aqueous cleavage of the Si-O bond of Si(OH)2-O in the ring Si(OH)2O(Si(OH)2O)3 (a cluster model of SiO2) by OH⁻, plus 3 explicit H2O, etchant conc. 1 M, proceeding associatively by ωB97M-V/SMD//B3LYP-D4 (remark: this method missed its lab check) → gas-phase electronic part of the Gibbs energy barrier at 25 °C 25.8 kJ/mol, continuum solvation part of the Gibbs energy barrier at 25 °C 14.6 kJ/mol, zero-point part of the Gibbs energy barrier at 25 °C 5.0 kJ/mol, thermal enthalpy part of the Gibbs energy barrier at 25 °C -4.2 kJ/mol, entropic (-TΔS) part of the Gibbs energy barrier at 25 °C 9.9 kJ/mol